DFT results

formula; space group; case; method; remark; result
cobalt (Co); Fm-3m; suspended 0.47 nm diameter [111]-oriented nanowire, 10 atoms per unit cell, T = 300 K, transport along the wire axis; DFT (PBEsol); "not checked against measurements; partly reconstructed from the ideal cut; a lower magnetic state may have been missed"; "Sharvin conductance at a Fermi-level offset of -0.2 eV 2.31 G₀; Sharvin conductance at a Fermi-level offset of -0.1 eV 2.32 G₀; Sharvin conductance at a Fermi-level offset of +0.1 eV 2.85 G₀; Sharvin conductance at a Fermi-level offset of +0.2 eV 2.70 G₀"
titanium trialuminide (Al3Ti); I4/mmm; suspended 1.58 nm diameter [100]-oriented nanowire, tI8 D0₂₂ lattice, 48 atoms per period, as Al36Ti12, at 300 K, current parallel to the wire; PBEsol on rescaled r2SCAN geometries; "not checked against measurements; functionals differ widely on its moments"; "Sharvin conductance at a Fermi-level offset of -0.2 eV 8.87 G₀; Sharvin conductance at a Fermi-level offset of -0.1 eV 8.76 G₀; Sharvin conductance at a Fermi-level offset of +0.1 eV 8.90 G₀; Sharvin conductance at a Fermi-level offset of +0.2 eV 9.31 G₀"
titanium disilicide (TiSi2); Cmcm; suspended 1.47 nm diameter [100]-oriented nanowire, longitudinal transport at 300 K, one 42-atom Ti14Si28 unit per period; PBEsol on rescaled r2SCAN geometries; "not checked against measurements; functionals differ widely on its moments; its moments gain little, and may vanish with more k-points"; "Sharvin conductance at a Fermi-level offset of -0.2 eV 7.01 G₀; Sharvin conductance at a Fermi-level offset of -0.1 eV 6.98 G₀; Sharvin conductance at a Fermi-level offset of +0.1 eV 5.73 G₀; Sharvin conductance at a Fermi-level offset of +0.2 eV 5.59 G₀"
Al3Hf; I4/mmm; suspended 0.44 nm diameter [001]-oriented nanowire, tI8 D0₂₂ lattice, 8 atoms per period, as Al6Hf2, at 300 K, current parallel to the wire; r2SCAN meta-GGA; "not checked against measurements; partly reconstructed from the ideal cut; magnetic here, unlike the bulk, perhaps spuriously"; "Sharvin conductance at a Fermi-level offset of -0.2 eV 1.68 G₀; Sharvin conductance at a Fermi-level offset of -0.1 eV 1.38 G₀; Sharvin conductance at a Fermi-level offset of +0.1 eV 1.00 G₀; Sharvin conductance at a Fermi-level offset of +0.2 eV 0.988 G₀"
TaC; Fm-3m; free-standing 1.01 nm diameter [100] nanowire, 32 atoms per repeat, as Ta16C16, 300 K, current along the wire; PBEsol + non-self-consistent spin-orbit coupling on rescaled r2SCAN geometries; not checked against measurements; "conductance in the ballistic limit 9.83 G₀; area-specific ballistic conductance G_bal/A 0.965 ×10¹⁵ S/m²; specific ballistic conductance (G/A) divided by its bulk value 1.02; ratio of electrical conductivity to that of the bulk for a common constant relaxation time 0.664"